Simulation summary

crystal; functional; remark; result
amorphous In–Sb–Se (18 at.% In, 24 at.% Sb and 58 at.% Se); r2SCAN with HSE06's shift; "a learned potential made the glass; this method failed a lab check: Tauc gap, between like materials"; calculated Tauc optical gap 1.402 eV
amorphous Ga0.53Zn0.33W0.14Ox; r2SCAN+rVV10; "a learned potential made the glass; this method failed its lab check; its conductivities tend to be low"; Allen–Feldman thermal conductivity κ_AF at T = 600 K 0.806 W/(m K)
amorphous Ge–S (35 at.% Ge and 65 at.% S); r2SCAN+rVV10; "a learned potential made the glass; this method failed its lab check; its conductivities tend to be low"; Allen–Feldman thermal conductivity κ_AF at T = 600 K 0.242 W/(m K)
amorphous Al0.53Si0.34Y0.13Ox; r2SCAN+rVV10; a learned potential made the glass; "k_min(300 K) in the Cahill-Pohl model 1.2 W/(m K); Cahill minimum lattice thermal conductivity κ_min at high temperature 1.4 W/(m K); v_L 6.51 km/s; transverse speed of sound 3.70 km/s"
amorphous Ge34Se43Te23; r2SCAN+rVV10; a learned potential made the glass; "harmonic vibrational heat capacity per unit mass at 100 K 0.201 J g⁻¹ K⁻¹; harmonic vibrational heat capacity per unit mass at 150 K 0.237 J g⁻¹ K⁻¹; harmonic vibrational heat capacity per unit mass at 200 K 0.255 J g⁻¹ K⁻¹; harmonic vibrational heat capacity per unit mass at 250 K 0.264 J g⁻¹ K⁻¹; harmonic vibrational heat capacity per unit mass at 300 K 0.270 J g⁻¹ K⁻¹; harmonic vibrational heat capacity per unit mass at 400 K 0.276 J g⁻¹ K⁻¹"
amorphous Fe–Ta–P (75 at.% Fe, 12 at.% Ta and 13 at.% P); DFT (r2SCAN); a learned potential made the glass; "mass density ρ_m 8.936 g cm⁻³; mean coordination number 12.455; average bond length 2.621 angstrom; formation energy E_f -0.064 eV per atom"
amorphous Si43Y30Al27 oxynitride with 40% N; hybrid DFT (HSE06); a learned potential made the glass; calculated band gap including tail states 4.143 eV
amorphous B2O3-BaO-Al2O3 (30 mol% BaO and 9 mol% Al2O3, balance B2O3); r2SCAN+rVV10; a learned potential made the glass; "v_L 4.41 km/s; transverse speed of sound 2.41 km/s"